DFT results

Within HSE06 on r2SCAN geometries, a hydroxyl's H at interstitial H (charge +1) in amorphous In-Ga-Zn oxide (In:Ga:Zn = 2:2:1) (remark: such values missed their lab check, which had only other elements; a learned potential made the glass; some sites include a lasting rearrangement of the glass) is found to have a magnitude of the ²H NQCC C_Q, 32-site average of 0.233 MHz, a ²H quadrupole coupling e²qQ/h (C_Q), smallest magnitude among 32 sites of 0.124 MHz, a highest absolute value of C_Q(²H) across 32 sites of 0.300 MHz, a 1σ width of the distribution of ²H quadrupolar coupling (C_Q) magnitudes over 32 sites of 0.043 MHz, a size of the quadrupole coupling C_Q of ²H (mean over the 3 sites where its O is bonded to 2 Ga) of 0.207 MHz and a mean magnitude of the ²H quadrupolar coupling constant C_Q over the 3 sites whose O is bonded to 1 Ga and 1 Zn of 0.260 MHz.
gaseous MoCl4(NMe2) (name: tetrachloro(dimethylamido)molybdenum) was studied in ωB97M-V//ωB97X-D3(BJ), where its Mo 4d AO contribution to the excess-electron MO (optimized anion) equals 68 %, its Cl 3p AO contribution to the excess-electron MO (optimized anion) equals 28 % and its rms radius of the anion orbital holding the extra electron after geometry relaxation equals 1.7 Å.
CHCHCHC(ads) → CHCHC(ads) + CH(ads) on NiSi(010) (Ni–Si termination, axis order b < a < c) was studied in harmonic transition-state theory on rev-vdW-DF2 (remark: this method missed its lab check on barriers; the surface itself rearranges), where its log10 of the forward rate constant in s⁻¹ at 200 °C equals -5.1, its log10 of the forward rate constant in s⁻¹ at 300 °C equals -1.9, its log10 of the forward rate constant in s⁻¹ at 400 °C equals 0.4 and its base-10 logarithm of the per-site reverse rate constant in s⁻¹ at 300 °C and unit coverages equals -1.8.
Within r2SCAN+rVV10, the band of the Si-H stretch of SiH bonded to four Si (one mode per cell) at the reacting site after the step PH3(g) → PH2* + H* (at an adatom and the nearest rest atom (bare Si and bare Si)) on clean Si(111)-2×2 with adatoms (1.5 nm² surface cell) (remark: the product may have lower forms) is found to have a harmonic frequency ω of 2127 cm^-1, a 0→1 transition wavenumber (Morse oscillator estimate) of 2044 cm^-1 and a harmonic frequency ω of the deuterated analog (D for H) of 1532 cm^-1.
Within r2SCAN+rVV10, a free-standing (01-12) film of 8 cation layers cut from α (corundum, R-3c) Al2O3 (indexed on a 4.8 × 4.8 × 13.0 Å cell, with 1 × (O replaced by NH) on each face per 24 Å² cell) (remark: not checked against measurements) is found to have a surface excess stress parallel to the cell edge of length 4.75 Å (positive values indicate tension) of -1.51 N/m, a surface stress τ transverse to the 4.75 Å unit-cell edge (τ > 0 tensile) of -0.33 N/m and an absolute in-plane shear surface stress parallel to the 4.75 Å cell edge of 0.31 N/m.
The reaction [C2H3O2]* + MoCl5 → Cl* + [C2H3O2]MoCl4 at a full inhibitor layer of acetic acid (bound by AcOH + NH2* → C2H3O2* + NH3; 4.3 per nm²), less one molecule per cell, on amorphous Si3N4, surface groups: 4.3 NH2/nm² + 4.3 NH/nm² (surface cell area 1.16 nm²) was studied in optB88-vdW//r2SCAN+rVV10 (remark: not checked against measurements; its edge-sharing tetrahedra may be unusually reactive; its electronic state is in doubt; one patch of a glass that a learned potential made; the slab has a lower form), where its energy of the adsorbed products relative to the separated reactants equals -0.45 eV.
Within GGA-PBEsol, Lu5In3 in No. 193 (at the r2SCAN equilibrium geometry) (remark: a lower, magnetic state may exist) is found to have a (ρ₀λ)_a, constant mean free path of 27.4 ×10⁻¹⁶ Ω m², a (ρ₀λ)_c, constant mean free path of 22.0 ×10⁻¹⁶ Ω m² and a resistivity × mean free path (constant MFP, based on direction-averaged conductivity) of 25.3 ×10⁻¹⁶ Ω m².
Within optB88-vdW//rev-vdW-DF2, the reaction CCHCHCCCHO* + O* → CCHCHCCCO* + OH* on the Ir(211) surface (remark: not checked against measurements) is found to have a ΔE_rxn (species adsorbed separately) of 0.20 eV.
Within scalar-relativistic MP2, an isolated pair of neutral P and Ti atoms (lowest electronic state found, relative to the separate atoms) (remark: not checked against measurements) is found to have an energy relative to the separated atoms at R = 1 Å of 69.44 eV, an energy relative to the separated atoms at R = 1.1 Å of 42.88 eV, an energy relative to the separated atoms at R = 1.2 Å of 27.03 eV, an energy relative to the separated atoms at R = 1.3 Å of 16.91 eV, an energy relative to the separated atoms at R = 1.4 Å of 10.50 eV and an energy relative to the separated atoms at R = 1.5 Å of 5.642 eV.
the gas-phase dissociative electron attachment e⁻ + RhMe(CO)2 → Rh(CO)2⁻ + CH3 was studied in CCSD(T)//ωB97X-D3(BJ) (remark: not checked against measurements), where its thermochemical threshold at 0 K equals 0.13 eV.
The reaction Hf(hfac)2* + F* + Hhfac(g) → Hf(hfac)3* + HF(g) at a top Hf atom (originally bonded to 6 F) on amorphous HfOF2 (1.39 nm² cell) was studied in HSE06-D3(BJ)//r2SCAN+rVV10 (remark: not checked against measurements; a state may be metastable; crowded by its periodic images; one site of one small amorphous model), where its ΔE_uptake of the ligand equals 0.39 eV.
Within ωB97X-D3(BJ), gaseous GeMe3F⁺ (doublet, cation of: fluorotrimethylgermane) is found to have a widest angle at germanium between Ge–C and Ge–F bonds of 111 degrees.
the reaction cyclo[CH2CH2CH2CH2CH]* → cyclo[CH2CH2CH2CHCH]* + H* on Al/Co-terminated CoAl(110) was studied in optB88-vdW//rev-vdW-DF2 (remark: not checked against measurements), where its ΔE_rxn (species adsorbed separately) equals -0.84 eV.
Within PBE0-D3(BJ)//ωB97X-D3(BJ), the gas-phase dissociative electron attachment e⁻ + RuCl2(OH) → RuCl2 + OH⁻ (remark: not checked against measurements; a ground state's spin is unsure) is found to have a thermochemical threshold at 0 K of 0.87 eV.
Within optB88-vdW//rev-vdW-DF2, the reaction Ru(dmbd)(CO)3(g) + 6 Al(CH3)3(g) → RuAl6(s) + dmbd(g) + 3 CO(g) + 18 CH3(g) (dmbd: 2,3-dimethylbutadiene) (remark: this method missed its lab check, putting depositions too far uphill) is found to have a ΔEel for the reaction of 32.91 eV, a reaction free energy at 200 °C with each gas at 1 bar of 21.68 eV, a reaction free energy at 300 °C with each gas at 1 bar of 19.70 eV and a reaction free energy at 400 °C with each gas at 1 bar of 17.73 eV.
the gas-phase dissociation SiMe2(NC4H8) → SiMe(NC4H8) + CH3 (ligand: pyrrolidino) was studied in B2GP-PLYP-D3(BJ)//ωB97X-D3(BJ) (remark: not checked against measurements), where its bond cleavage energy at 0 K equals 2.02 eV.
Within transition-state theory on optB88-vdW//r2SCAN+rVV10 (no better than guessing on published processes), the initial uptake of (ethylcyclopentadienyl)(pyrrolyl)ruthenium after the inhibitor acetylacetone (enol) (100 Pa; a layer with a one-molecule gap in each cell wherever it stays) on clean ruthenium (0001) versus OH-terminated amorphous SiO2 (4.1 OH/nm²) (under 10 Pa of precursor) (remark: r2SCAN+rVV10 missed its lab check on sticking probabilities; first steps on ideal surfaces, not a film's selectivity; one patch of a glass that a learned potential made; the slab has a lower form; this approach missed its lab check on selectivity; uptake on Ru(0001) is rough; uptake on SiO2 is rough) is found to have an orders of magnitude by which uptake on Ru(0001) is faster than on SiO2 at 150 °C of 0.0.
Within PBE0-D3(BJ), the gas-phase reaction NiCl2(py) → NiCl2 + pyridine (py: pyridine) is found to have a R(Ni-N_LG) in the reactant, LG = leaving group of 2.004 Å, a total bond order to the leaving ligand (Wiberg-Mayer analysis) of 0.33, a relaxed force constant of the cleaved bond, before cleavage of 137 N/m, an atoms-in-molecules (AIM) charge on the leaving ligand in the reactant of 0.15 e and an electronic dissociation energy to frozen fragments of 163 kJ mol⁻¹.
In_Mo in Mo(100) (site depth 1.4 Å) was studied in RPBE on rescaled rev-vdW-DF2 geometries (remark: the same calculation in rev-vdW-DF2 missed its lab check on pure metals), where its ΔE_sub (In from InH3(g) − 3/2 H2(g), Mo to Mo(s)) equals -0.93 eV and its energy of the impurity at this site relative to the same kind of site 4.6 Å deep (negative means more stable here) equals -0.70 eV.
the reaction HiPr-amd* → iPr-amd* + H* on Al-terminated θ-CuAl2(001) (HiPr-amd: N,N'-diisopropylacetamidine, iPr-amd: N,N'-diisopropylacetamidinate) was studied in harmonic transition-state theory on optB88-vdW//rev-vdW-DF2 (remark: the same calculation in rev-vdW-DF2 missed its lab check on barriers), where its log10 of the forward rate constant in s⁻¹ at 200 °C equals 3.8, its log10 of the forward rate constant in s⁻¹ at 300 °C equals 5.6, its log10 of the forward rate constant in s⁻¹ at 400 °C equals 6.8, its base-10 logarithm of the per-site reverse rate constant in s⁻¹ at 300 °C and unit coverages equals 0.7 and its log10 of the reactive sticking coefficient at 300 °C equals 0.0.
A full inhibitor layer of pyridine (bound by pyridine → C5H4N* + ½ H2) on bare Cu(111) (1.48 nm² cell, 4.7 molecules per nm²) was studied in optB88-vdW//r2SCAN+rVV10 (remark: r2SCAN+rVV10 missed its lab check on layers' densities and losses; the full layer is unfavourable at 200 °C and 100 Pa), where its mean ΔE_rxn per molecule equals -0.15 eV and its reaction energy of putting back the most weakly held molecule equals -0.11 eV.
LuRhGe in No. 62 (r2SCAN-relaxed structure, b < a < c) was studied in HSE, where its (ρ₀λ)_a, constant mean free path equals 35.1 ×10⁻¹⁶ Ω m², its product of bulk resistivity and electron mean free path for current along b, with constant mean free path equals 20.4 ×10⁻¹⁶ Ω m², its (ρ₀λ)_c, constant mean free path equals 29.9 ×10⁻¹⁶ Ω m² and its resistivity × mean free path (constant MFP, based on direction-averaged conductivity) equals 27.1 ×10⁻¹⁶ Ω m².
Within transition-state theory on r2SCAN-D4//PBE0-D3(BJ), the gas-phase reaction SbH2Et → SbH + C2H6 (remark: not checked against measurements; the products need a change of spin) is found to have a lg(k∞/s⁻¹) at T = 200 °C of -5.4, a lg(k∞/s⁻¹) at T = 300 °C of -2.1 and a lg(k∞/s⁻¹) at T = 400 °C of 0.3.
MoOCl4 adsorbed on bare Rh(111) (coverage 1.01 per nm², intact) was studied in r2SCAN+rVV10 (remark: at best metastable, as a reacted form is lower in r2SCAN+rVV10), where its shortest Mo(adsorbate)-Rh(surface) bond length equals 2.68 Å, its shortest Cl(adsorbate)-Rh(surface) bond length equals 2.35 Å, its largest adsorption-induced change in Mo-Cl bond length equals 0.172 Å and its largest adsorption-induced change in Mo-O bond length equals 0.019 Å.
An O atom (in C4H10O3P; bonded to P; accepting an H bond from O) of reacted BuPO3H2 (split into C4H10O3P (on Si) and H (on O)) on dehydrated amorphous SiO2 with strained, exposed Si sites and 1.4 free OH/nm² (surface coverage 0.69 nm⁻²) was studied in HSE06 ΔSCF on r2SCAN+rVV10 geometries (remark: not checked against measurements; one small patch, and a learned potential made the glass; the surface is metastable, as it has a lower form; other products may be lower), where its core-level O 1s binding-energy shift (relative to O bonded to P in gaseous BuPO3H2) equals 0.40 eV.
Within r2SCAN-D4//ωB97X-D3(BJ), PCl2⁻ formation by electron attachment to gas-phase PFCl2 with loss of a neutral fluorine atom (remark: not checked against measurements) is found to have a thermochemical threshold at 0 K of 3.49 eV.
Within r2SCAN + spin-orbit coupling + Boltzmann transport with a constant mean free path, K2Ni12As7 in P-6 (r2SCAN structure) (remark: the same calculation in r2SCAN missed its lab check; the mean Hall coefficient's sign depends on the scattering that is assumed; so anisotropic that a polycrystal's value can lie far from the mean) is found to have a low-field ordinary Hall constant at 295 K for a field applied along the a direction (positive if hole-like) of -2.83 ×10⁻¹⁰ m³/C, a weak-field ordinary Hall constant at 295 K for a c-axis field (positive if hole-like) of 1.30 ×10⁻¹⁰ m³/C and an ordinary Hall effect (OHE) coefficient averaged over orientations at 295 K (weak field, negative for electrons) of -1.45 ×10⁻¹⁰ m³/C.
gaseous Ga(O2CH)3 (name: tris(formato)gallium) was studied in B2GP-PLYP-D3(BJ)//ωB97X-D3(BJ) (remark: not checked against measurements), where its vertical IE equals 11.42 eV, its adiabatic ionization energy (rearranged cation) equals 10.33 eV, its adiabatic EA (anion rearranges during geometry optimization) equals 0.98 eV and its vertical detachment energy of the rearranged anion equals 3.53 eV.
The reaction Ta(NMe2)5 → C10H29N5Ta* + H* (by C-H scission; Ta(NMe2)5 = pentakis(dimethylamido)tantalum) at a full inhibitor layer of aniline (bound by aniline → C6H6N* + ½ H2; 1.9 per nm²), less one molecule per cell, on clean Ru(0001) (1.57 nm² surface unit cell, gas-phase pressure of 10 Pa) was studied in transition-state theory on rev-vdW-DF2//r2SCAN+rVV10 (remark: not checked against measurements; assumes that the H is carried off; with estimated vibrations), where its log10(r_net / s⁻¹) per site at 150 °C, competing reactions neglected equals 2.6, its log10(r_net / s⁻¹) per site at 250 °C, competing reactions neglected equals 0.9 and its log10(r_net / s⁻¹) per site at 350 °C, competing reactions neglected equals -0.2.
A Ni_i center in anatase titanium dioxide (optimal growth conditions for doping, Ni at 0 eV on a chemical-potential scale where the pure element is 0) was studied in r2SCAN with HSE06 band edges (remark: a lower state may be missing; not checked against measurements), where its E_form at the VBM (q = +3) equals -6.53 eV, its E_form at the VBM (q = +2) equals -4.81 eV, its E_form at the VBM (q = +1) equals -1.96 eV and its energy of defect formation with the Fermi level at the gap centre equals -1.18 eV.
HfO2:Mg (Pca2₁, 9.38% cation-site substitution, 4.69% of O sites vacant for charge balance) (stress-free, one Hf29Mg3O61 SQS, monodomain, 1 = long axis, 3 = polarization direction with fluorite as the nonpolar reference) was studied in r2SCAN+rVV10 (remark: not checked against measurements), where its piezoelectric tensor component e31 equals -0.11 C m⁻², its piezoelectric tensor component e32 equals -0.93 C m⁻², its piezoelectric tensor component e15 equals 0.18 C m⁻² and its piezoelectric tensor component e24 equals 0.86 C m⁻².
Within scalar-relativistic r2SCAN, an isolated neutral Rb–Sb atom pair (energies in the center-of-mass system, collision at zero impact parameter, lowest state found) (remark: not checked against measurements) is found to have a closest-approach distance at 1 eV of 2.457 Å, a closest-approach distance at 3 eV of 2.200 Å, a closest-approach distance at 10 eV of 1.858 Å, a closest-approach distance at 30 eV of 1.553 Å, a closest-approach distance at 100 eV of 1.223 Å and a closest-approach distance at 300 eV of 0.943 Å.